Simulation summary

TiTaB4 (Immm) by r2SCAN -> imaginary part of the interband dielectric function at 0.5 eV 29, imaginary part of the interband dielectric function at 0.75 eV 30, imaginary part of the interband dielectric function at 1 eV 25, imaginary part of the interband dielectric function at 1.25 eV 20, imaginary part of the interband dielectric function at 1.5 eV 18, imaginary part of the interband dielectric function at 2 eV 16
intermetallic RuRhIn2 (P4/mmm, No. 123) by r2SCAN -> imaginary part of the interband dielectric function at 3 eV 12, imaginary part of the interband dielectric function at 5 eV 5.0
ordered Hf0.5Zr0.5Ge (Pmc21, No. 26) by r2SCAN -> imaginary part of the interband dielectric function at 0.5 eV 73, imaginary part of the interband dielectric function at 0.75 eV 56, imaginary part of the interband dielectric function at 1 eV 36, imaginary part of the interband dielectric function at 1.25 eV 32, imaginary part of the interband dielectric function at 1.5 eV 25, imaginary part of the interband dielectric function at 2 eV 19
terbium manganese copper phosphide Tb2Mn3Cu9P7 (P-6, No. 174) by r2SCAN -> imaginary part of the interband dielectric function at 3 eV 15, imaginary part of the interband dielectric function at 5 eV 8.5
yttrium scandium arsenide Y3ScAs4 (Cmmm, No. 65) by r2SCAN -> imaginary part of the interband dielectric function at 0.5 eV 1.5, imaginary part of the interband dielectric function at 0.75 eV 0.26, imaginary part of the interband dielectric function at 1 eV 4.2, imaginary part of the interband dielectric function at 1.25 eV 12, imaginary part of the interband dielectric function at 1.5 eV 14, imaginary part of the interband dielectric function at 2 eV 11
Rb2IrBr2Cl4 (I4/mmm) by r2SCAN+rVV10 -> imaginary part of the interband dielectric function at 3 eV 0.27, imaginary part of the interband dielectric function at 5 eV 1.1
intermetallic TmCd3 (Cmcm, No. 63) by r2SCAN -> imaginary part of the interband dielectric function at 0.5 eV 63, imaginary part of the interband dielectric function at 0.75 eV 45, imaginary part of the interband dielectric function at 1 eV 33, imaginary part of the interband dielectric function at 1.25 eV 30, imaginary part of the interband dielectric function at 1.5 eV 24, imaginary part of the interband dielectric function at 2 eV 15
platinum gallium germanide Pt3Ga2Ge (P21/m, No. 11) by r2SCAN -> imaginary part of the interband dielectric function at 3 eV 15, imaginary part of the interband dielectric function at 5 eV 8.5
intermetallic ScCu5Al7 (Imm2, No. 44) by r2SCAN -> imaginary part of the interband dielectric function at 3 eV 22, imaginary part of the interband dielectric function at 5 eV 7.0
VCo3In2 (P4/mmm) by r2SCAN -> imaginary part of the interband dielectric function at 0.5 eV 27, imaginary part of the interband dielectric function at 0.75 eV 41, imaginary part of the interband dielectric function at 1 eV 38, imaginary part of the interband dielectric function at 1.25 eV 36, imaginary part of the interband dielectric function at 1.5 eV 28, imaginary part of the interband dielectric function at 2 eV 23
Rh3PtBi4 (P2/m) by r2SCAN -> imaginary part of the interband dielectric function at 0.5 eV 54, imaginary part of the interband dielectric function at 0.75 eV 43, imaginary part of the interband dielectric function at 1 eV 44, imaginary part of the interband dielectric function at 1.25 eV 33, imaginary part of the interband dielectric function at 1.5 eV 22, imaginary part of the interband dielectric function at 2 eV 14
intermetallic La2IrZn3 (Cm, No. 8) by r2SCAN -> imaginary part of the interband dielectric function at 3 eV 14, imaginary part of the interband dielectric function at 5 eV 7.4
intermetallic UAuGa (P63/mmc, No. 194) by r2SCAN -> imaginary part of the interband dielectric function at 3 eV 20, imaginary part of the interband dielectric function at 5 eV 8.9
Sc4NSe3 (Cmmm) by r2SCAN -> imaginary part of the interband dielectric function at 3 eV 4.7, imaginary part of the interband dielectric function at 5 eV 8.8
Sc6Ga2CO (P4/mmm) by r2SCAN -> imaginary part of the interband dielectric function at 0.5 eV 6.0, imaginary part of the interband dielectric function at 0.75 eV 4.2, imaginary part of the interband dielectric function at 1 eV 6.0, imaginary part of the interband dielectric function at 1.25 eV 11, imaginary part of the interband dielectric function at 1.5 eV 23, imaginary part of the interband dielectric function at 2 eV 22
Ag4GeSb3Te8 (R-3m, No. 166) by r2SCAN+rVV10 -> imaginary part of the interband dielectric function at 3 eV 17, imaginary part of the interband dielectric function at 5 eV 2.0
Y3MgIr2 (P4/mmm) by r2SCAN -> imaginary part of the interband dielectric function at 3 eV 9.5, imaginary part of the interband dielectric function at 5 eV 10
intermetallic Li2PaPd5 (I4/mmm, No. 139) by r2SCAN -> imaginary part of the interband dielectric function at 0.5 eV 23, imaginary part of the interband dielectric function at 0.75 eV 17, imaginary part of the interband dielectric function at 1 eV 22, imaginary part of the interband dielectric function at 1.25 eV 27, imaginary part of the interband dielectric function at 1.5 eV 25, imaginary part of the interband dielectric function at 2 eV 21
intermetallic SrAgZnSn2 (I-4m2, No. 119) by r2SCAN -> imaginary part of the interband dielectric function at 3 eV 15, imaginary part of the interband dielectric function at 5 eV 5.1
intermetallic Sc6MgZn5 (Immm, No. 71) by r2SCAN -> imaginary part of the interband dielectric function at 3 eV 11, imaginary part of the interband dielectric function at 5 eV 8.1
LaMg2Bi2 (Cmcm) by r2SCAN+rVV10 -> imaginary part of the interband dielectric function at 0.5 eV 37, imaginary part of the interband dielectric function at 0.75 eV 28, imaginary part of the interband dielectric function at 1 eV 20, imaginary part of the interband dielectric function at 1.25 eV 18, imaginary part of the interband dielectric function at 1.5 eV 19, imaginary part of the interband dielectric function at 2 eV 24
ordered Ga0.25Al0.75 (Pmmm, No. 47) by r2SCAN -> imaginary part of the interband dielectric function at 3 eV 6.1, imaginary part of the interband dielectric function at 5 eV 1.2
gold phosphide AuP3 (Pmmn, No. 59) by r2SCAN -> imaginary part of the interband dielectric function at 0.5 eV 40, imaginary part of the interband dielectric function at 0.75 eV 22, imaginary part of the interband dielectric function at 1 eV 15, imaginary part of the interband dielectric function at 1.25 eV 8.1, imaginary part of the interband dielectric function at 1.5 eV 6.3, imaginary part of the interband dielectric function at 2 eV 8.1
intermetallic ScPdAuSn (F-43m, No. 216) by r2SCAN -> imaginary part of the interband dielectric function at 0.5 eV 25, imaginary part of the interband dielectric function at 0.75 eV 18, imaginary part of the interband dielectric function at 1 eV 30, imaginary part of the interband dielectric function at 1.25 eV 42, imaginary part of the interband dielectric function at 1.5 eV 42, imaginary part of the interband dielectric function at 2 eV 12
lanthanum ruthenium germanide La5RuGe2 (Pbam, No. 55) by r2SCAN -> imaginary part of the interband dielectric function at 0.5 eV 50, imaginary part of the interband dielectric function at 0.75 eV 31, imaginary part of the interband dielectric function at 1 eV 27, imaginary part of the interband dielectric function at 1.25 eV 24, imaginary part of the interband dielectric function at 1.5 eV 22, imaginary part of the interband dielectric function at 2 eV 19
intermetallic Sc6PtAu5 (Immm, No. 71) by r2SCAN -> imaginary part of the interband dielectric function at 3 eV 6.2, imaginary part of the interband dielectric function at 5 eV 9.4
La4SnTe2Se (P2/m, No. 10) by r2SCAN+rVV10 -> imaginary part of the interband dielectric function at 3 eV 6.0, imaginary part of the interband dielectric function at 5 eV 8.6
intermetallic BaAgAl (C2/m, No. 12) by r2SCAN -> imaginary part of the interband dielectric function at 0.5 eV 41, imaginary part of the interband dielectric function at 0.75 eV 28, imaginary part of the interband dielectric function at 1 eV 28, imaginary part of the interband dielectric function at 1.25 eV 23, imaginary part of the interband dielectric function at 1.5 eV 16, imaginary part of the interband dielectric function at 2 eV 15
intermetallic CaPdGa11 (C2/m, No. 12) by r2SCAN -> imaginary part of the interband dielectric function at 3 eV 13, imaginary part of the interband dielectric function at 5 eV 3.8
Pd3PtAl4 (R3) by r2SCAN -> imaginary part of the interband dielectric function at 0.5 eV 15, imaginary part of the interband dielectric function at 0.75 eV 28, imaginary part of the interband dielectric function at 1 eV 39, imaginary part of the interband dielectric function at 1.25 eV 37, imaginary part of the interband dielectric function at 1.5 eV 30, imaginary part of the interband dielectric function at 2 eV 15
BaMgPd2 (Pmmn) by r2SCAN -> imaginary part of the interband dielectric function at 3 eV 8.5, imaginary part of the interband dielectric function at 5 eV 3.2
Pt7SnGe2 (I4/mmm) by r2SCAN -> imaginary part of the interband dielectric function at 3 eV 14, imaginary part of the interband dielectric function at 5 eV 7.4